We ran HISS on a (100) film of RuAl8 (about 13 Å thick ({110} on the underlying cubic axes), with Ti for the outermost Al) and found that its magnetic moment is 0.3 μB/atom. When the (010) surface of Cs₄RhO₄ (C2/m) (thickness t = 9.9 Å) is calculated with GGA-PBEsol, the magnetic moment is 0.3 μB/atom. When Ba₄Ir₂O₉ (P-3m1) is calculated with HSE, the magnetic moment is 0.3 μB/atom. We ran GGA-PBEsol on the (110) surface of MnGe₄Se₅ (I4) (thickness t = 12.3 Å) and found that its magnetic moment is 0.5 μB/atom. We ran GGA-PBEsol on the (100) surface of Fe₄RhPd₄ (I4/mmm) (thickness t = 7.9 Å) and found that its magnetic moment is 1.5 μB/atom. We ran HSE on Mn2FeCo (I4/mmm) and found that its magnetic moment is 2.9 μB/atom. When Co₇Cu (Imm2) is calculated with GGA-PBEsol, the magnetic moment is 1.4 μB/atom. When the (10-10) surface of V₄Au₂CN (P-3m1) (thickness t = 5.0 Å) is calculated with PBEsol+SOC, the magnetic moment is 0.4 μB/atom. When the (110) surface of Co₂ZnAl₃ (P4/mmm) (thickness t = 4.0 Å) is calculated with HSE, the magnetic moment is 0.5 μB/atom. We ran GGA-PBEsol on the (10-11) surface of Ag₂Cr₂TiSe₆ (P-31m) (thickness t = 8.3 Å) and found that its magnetic moment is 0.5 μB/atom. When the (11-20) surface of CrTiHfN₃ (P3m1) (thickness t = 4.6 Å) is calculated with GGA-PBEsol (remark: not the ground state; doubtful), the magnetic moment is 0.5 μB/atom. We ran HSE on a slab cut parallel to the (0001) plane of Ru₂Co₅ (~14 Å thick ({111} of the parent cubic lattice)) and found that its magnetic moment is 1.8 μB/atom. We ran r²SCAN on Fe₃Pt₂Ni₂ (P-1) and found that its magnetic moment is 1.6 μB/atom. We ran vdW-DF-cx on the (001) surface of SrRuPb2O6 (P21/c) (8.3 Å film) and found that its magnetic moment is 0.0 μB/atom. We ran r²SCAN on a slab cut parallel to the (10-10) plane of Sc₆MnAs₂ (roughly 12 angstroms thick, using the ordered phase's crystallographic axes, outermost scandium atoms replaced by titanium) and found that its magnetic moment is 0.1 μB/atom. When a slab cut parallel to the (0001) plane of Li₂NiO₂ (thickness ~10 Å, Cu replacing the outermost Li atoms) is calculated with HSE, the magnetic moment is 0.4 μB/atom. We ran BLYP on the (010) surface of Sc₂MnFeCGe₂ (Cm) (thickness t = 5.5 Å) and found that its magnetic moment is 0.4 μB/atom. When a two-dimensional crystal of MgNi₃F₈ (R-3m) (number of layers: 2) is calculated with r2SCAN+rVV10, the magnetic moment is 0.5 μB/atom. When the (001) surface of Cu₄MnSe₄ (I-42m) (thickness t = 5.6 Å) is calculated with r²SCAN, the magnetic moment is 0.3 μB/atom. We ran AM05 on the (110) surface of CoPt₂Pd₂ (I4/mmm) (thickness t = 7.6 Å) and found that its magnetic moment is 0.6 μB/atom. When the (110) surface of MgFe₄Rh₅ (P4/mmm) (thickness t = 4.2 Å) is calculated with HSE03, the magnetic moment is 1.8 μB/atom. We ran r²SCAN on the (100) surface of MnNi₂Cu (I4/mmm) (thickness t = 7.2 Å) and found that its magnetic moment is 1.3 μB/atom. We ran GGA-PBEsol on a slab cut parallel to the (110) plane of MgMnAu₂ (around 9 Å in thickness) and found that its magnetic moment is 1.0 μB/atom. When Co₂VGe₂ (I4/mmm) is calculated with HSE (remark: doubtful: the cells may be in different spin or electronic states, so their differences needn't come from the stated change), the magnetic moment is 0.6 μB/atom. We ran GGA-PBEsol on Fe₅Co₃ (I4/mmm) and found that its magnetic moment is 2.3 μB/atom. When Gd₂CuO₄ (I4/mmm) is calculated with PBEsol+SOC, the magnetic moment is 2.0 μB/atom. When the (110) surface of ScFeIrRh (F-43m) (4.4 Å film) is calculated with BEEF-vdW, the magnetic moment is 0.9 μB/atom. When NpCu2Ge2 (I4/mmm) is calculated with HSE, the magnetic moment is 0.8 μB/atom. We ran GGA-PBEsol on MoMn2Al (Fm-3m) and found that its magnetic moment is 0.3 μB/atom. We ran r²SCAN on TiWCo₄Ni₂ (Pmm2) and found that its magnetic moment is 0.2 μB/atom. We ran AM05 on the (010) surface of CrCo₂ (Cmcm) (thickness t = 6.4 Å) and found that its magnetic moment is 0.4 μB/atom. When a slab cut parallel to the (001) plane of LiYbO₂ (thickness ~7 Å, Fe replacing the outermost Yb atoms) is calculated with GGA-PBEsol (remark: doubtful), the magnetic moment is 0.7 μB/atom.